DFT results

calcium metavanadate (space group #12), Si on the vanadium site, optimal growth conditions for forming the defect / r2SCAN with HSE06 band edges (remark: further charges may be stable) / formation energy with Fermi level at valence band top (charge 0) 2.67 eV / formation energy with Fermi level at valence band top (charge -1) 4.85 eV
Ba$_3$AlF$_9$ (space group #62), Ti on the Al site, optimal growth conditions for forming the defect / r2SCAN with HSE06 band edges / formation energy with Fermi level in mid gap -0.37 eV
GeBi$_2$Po$_4$ (space group #166) / r2SCAN+rVV10 / states at Fermi level with spin-orbit coupling 0.10 per eV per atom
CoAuAl$_2$ (space group #123) / r2SCAN / quadrupole coupling size (Au) 161 MHz / highest NQR line (Au) 80.5 MHz